Calculated properties

| Crystal | Space group | System | Method | Result |
|---|---|---|---|---|
| diarsenic trioxide (As2O3) | P2_1, no. 4 | interstitial Mg atom (Mg_i) | r²SCAN+rVV10, against HSE06's band edges | donor depth below E_c 2.11 eV; energy separation between the deepest defect level and the nearest band edge 2.11 eV |
| Bi2MoO6 | Pca21 | Sn on Mo's site | r²SCAN, against HSE06's band edges | donor depth below E_c 2.49 eV; acceptor level above the VBM 0.73 eV; energy separation between the deepest defect level and the nearest band edge 0.76 eV |
| lanthanum gallium garnet (La3Ga5O12) | Ia-3d, no. 230 | interstitial Co atom (Co_i) | r²SCAN, against HSE06's band edges | donor depth below E_c 1.17 eV; acceptor level above the VBM 4.64 eV; energy separation between the deepest defect level and the nearest band edge 1.74 eV |
| K2NiF4-type C2S | - | interstitial Fe atom (Fe_i) | r²SCAN, against HSE06's band edges | donor depth below E_c 1.32 eV; acceptor level above the VBM 5.32 eV; energy separation between the deepest defect level and the nearest band edge 2.97 eV |